r2SCAN+rVV10 run on hydroxylated α-Al2O3(0001) surface with 15.3 nm⁻² of bridging OH, reaction O-H* + AlHMe2 → O-AlMe2* + H2 (first ligand exchange), 1.37 nm² surface cell (remark: this method missed its lab check on barriers; a higher saddle may lie on the way; other bonds change too) finished: transition-state energy above the adsorbed reactants = 0.42 eV, transition-state energy relative to the separated reactants = -1.50 eV, E(TS) − E(adsorbed products) = 0.69 eV
rev-vdW-DF2 run on α-cristobalite SiO2(101) surface with 4.9 single silanol groups per nm², band of the antisymmetric Hf-Cl stretch of Cl bonded to Hf (one mode per cell) at the reacting site after the step Zn-O-H* + HfCl4 → Zn-O-HfCl3* + HCl (earlier: ZnMe2 binds at O-H and loses Me as CH4, then H2O replaces the grafted group's Me with OH, releasing CH4), 1.6 nm² supercell (remark: such values missed their lab check in r2SCAN+rVV10; the product may have lower forms; less sure, as it couples to atoms that were held) finished: ν̃_harm = 380 cm⁻¹
optB88-vdW on rev-vdW-DF2 geometries run on pristine TiN(100), ordered monolayer of the phosphonic acid C6H6F9O3P (R-PO(OH)2 → RPO3H* + ½ H2, R = 1H,1H,2H,2H-perfluorohexyl), 3.2 molecules/nm², 2 per cell (remark: not checked against measurements; noisy by about 0.05 eV) finished: work function of the surface without the monolayer = 3.19 eV
HSE06 hybrid DFT run on hafnium zirconate (HfZrO4) (Pc), pair made of a Si-for-Hf substitution and a Ta-for-Hf substitution, polar orthorhombic phase, Hf and Zr in alternate (001) planes, charge 0, spin 1/2, about C1 symmetry, nucleus: Ta with 7 O at 1.95 to 2.39 Å, part of the defect and with the most spin (remark: transition-metal guests' couplings missed their lab check; this charge is never the stable one; the orbital term is left out, and may be large; the isotropic part lacks core polarization; in a test radical the isotropic part was over 25% off the all-electron value) finished: axial component b of the ¹⁸¹Ta hyperfine tensor (A∥ = A_iso + 2b) = -74.2 MHz
RPBE on r2SCAN geometries run on rhenium (Re) (P6_3/mmc), vacancy-assisted Fe migration, substituting for Re, as a complex with a vacant Re site finished: transition-state iron magnetic moment = 1.20 Bohr magnetons
RPBE + harmonic transition-state theory on rescaled rev-vdW-DF2 geometries and vibrations run on inward diffusion of H at the Si-terminated Mo3Si(110) surface, the most weakly bound atom of an adsorbed layer of 10.3 H atoms/nm² (7 per cell), with the others left on the surface, from its most stable site on the surface to that up to 2.15 Å deep, no tunneling (remark: not checked against measurements; a lower route may have been missed) finished: lg(k/s⁻¹) at 200 °C = 1.7, lg(k/s⁻¹) at 300 °C = 3.7, lg(k/s⁻¹) at 400 °C = 5.1
G0W0@ωB97X-D3(BJ)//ωB97X-D3(BJ) run on gaseous Si(O)HBr, name: bromohydridooxosilicon (remark: not checked against measurements) finished: BE of occupied level 8 (levels counted from the highest, degeneracies grouped) = 25.4 eV, BE of occupied level 9 (levels counted from the highest, degeneracies grouped) = 29.0 eV
r2SCAN with HSE06 band edges run on Al7BN8 (Cm), C on N's site, an ordered alloy, on the 2a site with 1 B + 3 Al neighbours at a mean 1.83 Å, in the growth that favours it most, with chemical potentials relative to the elements of 0 eV for C and -2.59 eV for N (remark: an unsure finite-size correction; the host itself is unstable; the chemical potentials are unsure; not checked against measurements) finished: formation energy (charge +5, Fermi level at VBM) = -2.04 eV